Calculated properties

Q: What does MACE-MPA-0 (machine-learned potential) give for tetragonal RhCu₃Al₄ (space group No. 123)?
A: The atomic volume is 13 Å3/atom.